When the Cd–S exchange defect in CdS (cadmium monosulfide) in P63mc, no. 186 (charge: 0) is calculated with r²SCAN+rVV10, the swap energy ΔE_swap for two nearby atoms is 6.29 eV. When a configurationally random alloy of PbxSn1−xSe (x = 0.622) in Fm-3m, no. 225 is calculated with r²SCAN+rVV10, the mixing enthalpy is 4.1 meV/atom, the mixing enthalpy interaction parameter is 0.035 eV per shared site, the ρ is 7.43 g/cm3 and the excess volume relative to Vegard's law is 0.5 %.